LDA predicts that the (1 0 0) facet of HfFeGe (hafnium iron germanide) in No. 129 (9.6 Å film) has a net spin moment of 0.1 μB per atom.

r2SCAN gives HfCo2Ga5 in I4/mmm a net spin moment of 0.1 μB per atom.

r2SCAN+D3(BJ)-ATM gives the (1 0 0) facet of double perovskite OsCuSr2O6 (5.3 Å film) a net spin moment of 0.1 μB per atom.

PBEsol predicts that VRu2Si (vanadium ruthenium silicide) in No. 131 has a net spin moment of 0.1 μB per atom.

PBEsol predicts that a film with its surfaces parallel to the (110) planes of TiFe2Rh intermetallic (about 8 Å thick, with Co for the outermost Fe) has a net spin moment of 0.9 μB per atom.

LDA predicts that Ir4Ni4Pd intermetallic in No. 139 has a net spin moment of 0.1 μB per atom.

HISS predicts that the (1 1 0) facet of MnCoO4 (manganese cobalt oxide) in No. 74 (6.0 Å film) has a net spin moment of 0.8 μB per atom.

PBEsol gives the (0 0 1) facet of GdRuO4 (gadolinium ruthenium oxide) in No. 14 (10.8 Å film) (remark: not the ground state; doubtful) a net spin moment of 1.2 μB per atom.

BLYP gives CoPd4Al5 intermetallic in No. 123 a net spin moment of 0.0 μB per atom.

r2SCAN predicts that Cr2MoAu12 intermetallic in No. 87 has a net spin moment of 0.7 μB per atom.

HSE06 gives the (0 0 1) facet of Fe3N2 (iron nitride) in No. 62 (5.5 Å film) (remark: doubtful: the cells may be in different spin or electronic states, so their differences needn't come from the stated change) a net spin moment of 2.1 μB per atom.

HSE06 predicts that NiVO4 in C2/c has a net spin moment of 0.2 μB per atom.